First-principles data

| Crystal | Symmetry | Case | Theory | Mean-field Curie temperature from the magnetic force theorem [K] |
|---|---|---|---|---|
| AlFe4GeSc3 | No. 24 | transition: Curie | PBE force theorem, mean field | 939 |
| FeNiO6Sr2 | No. 225 | transition: Curie | PBE force theorem, mean field | 332 |
| AgBiCr2O6 | No. 146 | transition: Curie | PBE force theorem, mean field | 291 |
| Fe7Sn | No. 229 | transition: Curie | PBE force theorem, mean field | 1907 |
| Co3Ge2Mn2Ni | No. 122 | transition: Curie | PBE force theorem, mean field | 1156 |
| CrITe2V | No. 62 | transition: Curie | PBE force theorem, mean field | 296 |
| LaMnNi4 | No. 216 | transition: Curie | PBE force theorem, mean field | 299 |
| CoCsFeO4 | No. 173 | transition: Curie | LDA force theorem, mean field | 2579 |
| Fe3Ge | Pm-3m | transition: Curie | PBE force theorem, mean field | 1320 |
| Fe3Rh | No. 123 | transition: Curie | PBE force theorem, mean field | 1875 |
| Heusler Co2MnTi | No. 225 | transition: Curie | PBE force theorem, mean field | 1294 |
| Cr3IrO6F2 | Cmmm | transition: Curie | PBE force theorem, mean field | 180 |